First-principles data

[r²SCAN] amorphous In-Zn oxide (In:Zn = 1:1), In atom (bonded to 5 O; to 6 O without the defect; 2.27 Å from the defect) at an O vacancy holding one H (charge +1; as H on metal; the missing O was bonded to 3 In and 1 Zn; nearest metals Zn at 1.8 Å, In at 2.2 Å, In at 2.3 Å, In at 2.8 Å and In at 2.9 Å) (remark: not checked against measurements; a learned potential made the glass; without the cell's charged background, about 0.2 eV higher per unit of positive charge; with the core hole its sign may differ): initial-state ΔBE(In 1s) vs. the In mean in the defect-free film = 0.38 eV, defect-induced initial-state shift in the In 1s binding energy of the same atom = 0.40 eV